amorphous In-Ga-Zn oxide (In:Ga:Zn = 5:1:3), O atom (bonded to 2 In and 1 Zn at 1.89 to 2.10 Å), defect-free, quenched sample 5; r2SCAN with semicore states (remark: such values missed their lab check; a learned potential made the glass; the sign means little, as η is near 1); quadrupole coupling C_Q of ¹⁷O 3.22 MHz
cleavage by aqueous H3PO4 of the Ti–N bond in a TiF3-NHTi(OH)3 cluster modeling the oxidized surface of titanium nitride, explicit solvation by 3 further H2O, 1 mol dm⁻³ etchant, mechanism in which the metal first coordinates the new ligand; PBE0-D3(BJ)/SMD//B3LYP-D4 (remark: this method missed its lab check; the change with temperature is unreliable; rough, as its top isn't a saddle; the metal has fewer neighbors than in many solids, so may react far more easily than its film; the metal may hold too few waters; ωB97M-V's barriers on metals are below measured ones; forms with a further bridge, which can be much lower, were left out); log10 of the Eyring rate per bond in s⁻¹ (80 °C, 1 mol/L of etchant) 7.5; log10 of the Eyring rate per bond in s⁻¹ (160 °C, 1 mol/L of etchant) 8.8
monoclinic HfO2, interstitial Fe atom (Fe_i), spin-polarized, total moment 2 μB at charge state 0 and 1 μB at charge state -1; HISS (remark: the host also self-traps holes; such values missed their lab check); emission width at 0 K (hole capture at charge -1) 0.45 eV
CoSi (P213), randomly placed interstitial C atoms, 3.1 per 100 lattice sites, begun with parallel moments, atoms at rest, averaged over directions; LDA + Kubo-Greenwood on PBEsol geometries (remark: not checked against measurements; unreliable and perhaps mostly an artifact, as the method gives even the perfect crystal a sizable resistivity; the host has few or slow carriers, so it may be off severalfold; the interstitials may not be on their most stable site; another site could change it twofold or more); residual resistivity of one spin channel alone (spin parallel to the starting moments) 790 μΩ cm; residual resistivity of one spin channel alone (spin antiparallel to the starting moments) 790 μΩ cm